Calculated properties

Ru2Ni2SiGe3 (space group Pm) by PET-OMat-S (machine-learned potential) → E_f -0.3 eV per atom
rhombohedral ordered Si₀.₅Sn₀.₅ (space group R3̄m, No. 166) by PET-OMat-S (machine-learned potential) → E_f 0.2 eV per atom
Hf4Ga3Al (space group Pmmm) by rev-vdW-DF2 (remark: doubtful: it includes the strain energy of another functional's geometry) → E_f -0.4 eV per atom
rutile HfO₂ (space group P4₂/mnm, No. 136) by MS2 (remark: doubtful: it includes the strain energy of another functional's geometry) → E_f -3.5 eV per atom; vs experiment: HfO2 (phase not stated): formation enthalpy -271.5 kcal/mol (298 K)
hexagonal ordered Sc₀.₆₂₅Al₀.₃₇₅N (space group P6̄m2, No. 187), P6̄m2 ordered phase, 25% dissimilar pairs by PBEsol → E_f -1.6 eV per atom
rhombohedral ordered W₀.₅Mo₀.₅ (space group R3̄m, No. 166) by PET-MAD-S 1.6 (machine-learned potential) → E_f 0.5 eV per atom
CoAg2Al (space group P3m1) by r²SCAN (remark: doubtful: it includes the strain energy of another functional's geometry) → E_f 0.1 eV per atom
orthorhombic Ga₆Zn₃Nb₄Si₃ (space group Pmm2, No. 25) by PET-OMat-S (machine-learned potential) → E_f -0.2 eV per atom